crystal & space group & functional & shear modulus [GPa] & Young's modulus [GPa] & Poisson ratio & density [g/cm³] & hydrostatic bulk modulus [GPa] & universal anisotropy index & observed \\
\hline
CaIr4Sn6 & No. 121 & r²SCAN & 63.8 & 165 & 0.29 & 10.7 & 132 & 0.62 & - \\
NbRuPd & No. 63 & r²SCAN & 61.3 & 169 & 0.38 & 10.8 & 230 & 2.5 & - \\
Ti4ON3 & No. 221 & r²SCAN & 177 & 440 & 0.24 & 5.44 & 284 & 0.34 & - \\
Hf2Al & I4/mcm & r²SCAN & 60.9 & 156 & 0.28 & 10.5 & 116 & 0.58 & density 10.283 g/cm³ (X-ray) \\
Ta4WGeB2 & No. 140 & r²SCAN & 179 & 438 & 0.23 & 15 & 266 & 0.10 & - \\
AgAu5Ga2 & No. 71 & r²SCAN & 19.5 & 55.4 & 0.42 & 14.7 & 105 & 0.76 & - \\
YCuS2 & P212121 & r²SCAN & 36.2 & 94.3 & 0.30 & 4.49 & 79.2 & 0.33 & - \\
Ca2IrPtAl4 & Amm2 & r²SCAN & 43.3 & 106 & 0.23 & 5.95 & 60.0 & 0.79 & - \\
ZrTiFe & Imma & r²SCAN & 48.5 & 127 & 0.31 & 6.39 & 108 & 0.59 & - \\
Ba3Ga2TiO8 & No. 164 & r²SCAN & 57.3 & 147 & 0.28 & 5.82 & 113 & 0.75 & - \\
MnP4O12 & No. 4 & r2SCAN+U & 28.0 & 65.6 & 0.17 & 2.61 & 26.2 & 1.7 & - \\
CaY2Al6 & No. 191 & r²SCAN & 58.4 & 136 & 0.17 & 3.27 & 64.4 & 0.82 & - \\
Ba2CeTaO6 & No. 12 & r2SCAN+U & 46.6 & 125 & 0.34 & 7.19 & 134 & 0.86 & - \\
Y2CBr2 & R-3m & r2SCAN+rVV10 & 24.6 & 61.3 & 0.25 & 4.92 & 33.8 & 4.1 & - \\
tetragonal Sr8Fe8O23 & - & r2SCAN+U & 88.1 & 223 & 0.26 & 5.47 & 156 & 0.18 & - \\
AgSbTe & No. 12 & r2SCAN+rVV10 & 16.5 & 43.1 & 0.30 & 7.10 & 33.5 & 3.6 & - \\
Mg2Bi & I4/mmm & r²SCAN & 14.5 & 39.2 & 0.35 & 5.69 & 42.8 & 1.5 & - \\
Y4Rh7Sn6 & No. 229 & r²SCAN & 72.1 & 182 & 0.26 & 8.91 & 127 & 0.02 & - \\
Ti2Rh2BiSb & Pm & r²SCAN & 53.4 & 143 & 0.34 & 8.95 & 145 & 0.01 & - \\
Ca4Zn3Ge & No. 166 & r²SCAN & 23.6 & 59.3 & 0.25 & 3.70 & 40.1 & 1.4 & - \\
Zn3Sb2 (trizinc diantimonide) & No. 113 & r²SCAN & 25.6 & 66.0 & 0.29 & 6.27 & 51.5 & 0.46 & Zn3Sb2 (phase not stated): density 6.327 g/cm³ (specific gravity) \\
RhPtZn6 & No. 25 & r²SCAN & 45.9 & 124 & 0.35 & 10.4 & 141 & 0.63 & - \\
Ti4RhPd3 & P4/mmm & r²SCAN & 62.5 & 167 & 0.34 & 8.33 & 173 & 0.76 & - \\
Rb3SbS4 & Pnma & r2SCAN+rVV10 & 9.4 & 24.0 & 0.28 & 3.28 & 18.2 & 0.24 & - \\